First-principles data

- fluorinated α-Al2O3(0001), with 15.3 bridging F per nm², then modified (O replaced by 2 F: 2.9 per nm²), recoil ejection of AlF from the surface, AlF launched as a whole along the outward normal, its Al having 5 bonds to surface F and lying 1.35 Å below the outermost atom, 1.37 nm² surface cell, T = 0 K: r2SCAN meta-GGA mean Al–F anchoring bond length, pre-kick 1.87 Å, d(Al-F) within the group, prior to the kick 1.65 Å, summed Bader atomic charges of the moiety before the momentum kick 1.71 e, initial Bader charge of the Al recoil atom 2.55 e, average QTAIM charge of the F atoms directly bonded to it before the impulse -0.86 e